Cs2InBr4Cl (I4mm)
functional: HSE06 hybrid DFT
ΔE_mix vs. I4mm Cs2InCl5 and I4mm Cs2InBr5: 0.521 meV per atom